Relaxed structures from a DFT study of the aqueous cleavage of the Si-C bond of SiF3-CH2SiH3 (a cluster model of SiC or SiCO) by H3PO4; 3 further explicit waters

They can include metastable forms and fragments. Learned potentials proposed many of the starting structures.

The reactants' complex (1 C, 3 F, 14 H, 7 O, 1 P and 2 Si atoms, singlet), relaxed in B3LYP-D4 in a continuum of water:
28
pbc="F F F"
F -1.122 -4.439 0.569
Si -0.359 -3.03 0.58
F 0.579 -3.081 -0.712
F 0.611 -3.117 1.846
C -1.528 -1.646 0.608
Si -2.657 -1.415 -0.884
O 2.745 1.689 1.092
P 1.83 0.525 1.619
O 1.71 -0.546 0.466
O 0.392 1.128 1.862
O 2.372 -0.097 2.843
O 1.629 3.511 -0.377
O -0.676 2 -0.377
O 0.765 0.233 -1.886
H -0.956 -0.717 0.749
H -2.164 -1.774 1.503
H -1.85 -1.25 -2.118
H -3.485 -0.202 -0.679
H -3.546 -2.591 -1.047
H 2.312 2.411 0.515
H 0.373 -0.493 -2.397
H -0.088 1.472 1.044
H 1.59 4.369 0.075
H 0.699 3.196 -0.426
H -0.343 1.357 -1.046
H -1.631 2.086 -0.514
H 1.41 0.652 -2.479
H 1.388 -0.231 -0.43

The products' complex (1 C, 3 F, 14 H, 7 O, 1 P and 2 Si atoms, singlet), relaxed in B3LYP-D4 in a continuum of water:
28
pbc="F F F"
F -1.602 -0.381 1.455
Si -2.295 0.238 0.105
F -3.307 1.491 0.331
F -3.559 -0.855 0.251
C 1.361 -1.616 -0.688
Si 0.567 -2.98 0.312
O -0.968 3.59 -1.236
P -0.178 2.236 -0.998
O 1.199 2.622 -0.58
O -0.192 1.445 -2.362
O -0.921 1.374 0.032
O 0.873 0.228 2.637
O 2.527 1.25 1.04
O -1.914 -0.286 -1.427
H 2.441 -1.557 -0.471
H 0.908 -0.646 -0.446
H -0.889 -3.082 0.028
H 0.735 -2.743 1.771
H 1.183 -4.297 -0.003
H 1.843 0.801 1.699
H 1.981 1.814 0.347
H -0.817 0.669 -2.301
H 0.016 0.076 2.191
H 1.167 -0.653 2.922
H 1.233 -1.799 -1.767
H 2.972 0.535 0.55
H -2.489 -0.965 -1.811
H -1.874 3.491 -1.579

An intermediate (1 C, 3 F, 14 H, 7 O, 1 P and 2 Si atoms, singlet), relaxed in B3LYP-D4 in a continuum of water:
28
pbc="F F F"
F 0.945 0.978 1.411
Si -0.386 -0.12 1.607
F -1.805 -1.114 1.667
F -1.277 1.126 2.186
C 0.602 -1.277 2.668
Si 1.522 -2.576 1.677
O -0.352 -0.305 -0.091
P -1.363 -0.646 -1.222
O -2.079 -2.007 -0.881
O -2.49 0.431 -1.193
O -0.656 -0.772 -2.531
O 1.096 2.301 -0.913
O 1.364 0.68 -2.846
O -1.612 2.827 -1.223
H -0.057 -1.811 3.372
H 1.354 -0.719 3.249
H 0.579 -3.409 0.886
H 2.289 -3.477 2.577
H 2.482 -1.945 0.734
H -1.931 3.328 -0.456
H -2.307 -2.061 0.072
H -2.164 1.412 -1.207
H 1.732 3.032 -0.86
H 1.121 1.838 -0.041
H 2.175 0.148 -2.746
H 0.538 0.04 -2.746
H 1.321 1.353 -2.054
H -0.637 2.745 -1.097

The products' complex (1 C, 3 F, 14 H, 7 O, 1 P and 2 Si atoms, singlet), relaxed in B3LYP-D4 in a continuum of water:
28
pbc="F F F"
F -2.511 -0.758 -0.374
Si -1.472 -1.994 -0.103
F -0.966 -2.188 1.426
F -2.759 -3.038 0.149
C 0.172 2.815 0.892
Si -0.293 1.609 2.241
O 0.375 0.547 -2.408
P 0.922 -0.473 -1.39
O 2.181 0.151 -0.76
O 1.361 -1.769 -2.157
O -0.114 -0.837 -0.336
O -1.852 1.566 -1.84
O 3.178 -0.923 1.3
O -0.871 -2.903 -1.359
H 1.114 3.331 1.14
H -0.617 3.575 0.769
H -1.577 0.926 1.942
H -0.459 2.324 3.537
H 0.754 0.573 2.438
H 2.591 -0.731 2.05
H 2.589 -0.322 0.07
H 0.63 -2.446 -2.099
H -2.237 0.893 -1.246
H -1.75 2.361 -1.292
H 0.305 2.299 -0.07
H 3.204 -1.892 1.242
H -1.364 -3.706 -1.587
H -0.536 1.012 -2.174

An intermediate (1 C, 3 F, 14 H, 7 O, 1 P and 2 Si atoms, singlet), relaxed in B3LYP-D4 in a continuum of water:
28
pbc="F F F"
F 0.477 1.41 1.582
Si -0.427 0.093 1.994
F -2.055 0.26 1.911
F -0.441 0.611 3.598
C 0.375 -1.551 2.297
Si 1.849 -1.963 1.208
O -0.459 -0.249 0.158
P -1.389 -0.713 -0.94
O -2.186 -2.02 -0.581
O -2.46 0.351 -1.283
O -0.569 -1.14 -2.172
O 1.033 2.257 -1.019
O 1.597 0.054 -2.503
O -1.618 2.714 -1.504
H -0.386 -2.327 2.094
H 0.66 -1.648 3.355
H 1.427 -2.545 -0.09
H 2.717 -2.961 1.889
H 2.684 -0.765 0.929
H -1.954 3.285 -0.795
H -2.908 -1.914 0.065
H -2.132 1.344 -1.359
H 1.648 3.006 -1.019
H 0.962 1.969 -0.087
H 2.331 -0.434 -2.096
H 0.364 -0.658 -2.313
H 1.495 0.883 -1.967
H -0.64 2.65 -1.351

An intermediate (1 C, 3 F, 14 H, 7 O, 1 P and 2 Si atoms, singlet), relaxed in B3LYP-D4 in a continuum of water:
28
pbc="F F F"
F 1.412 0.933 1.609
Si 0.659 1.269 0.078
F 0.763 2.904 0.464
F 2.203 1.158 -0.64
C -0.265 1.532 -1.56
Si -2.125 1.527 -1.591
O 1.529 -1.609 1.904
P 0.772 -1.869 0.552
O -0.459 -2.77 0.841
O 1.659 -2.715 -0.385
O 0.371 -0.547 -0.063
O -2.148 -1.104 1.941
O 3.289 -1.188 -1.585
O -1.015 1.262 1.147
H 0.07 0.756 -2.269
H 0.065 2.496 -1.985
H -2.718 2.674 -0.852
H -2.626 1.632 -2.994
H -2.705 0.274 -1.036
H 3.205 -1.24 -2.55
H -1.194 -2.253 1.309
H 2.362 -2.148 -0.909
H -2.244 -1.183 2.905
H -3.054 -1.139 1.588
H 1.638 -0.63 2.051
H 2.958 -0.296 -1.339
H -1.011 1.871 1.903
H -1.393 0.4 1.465
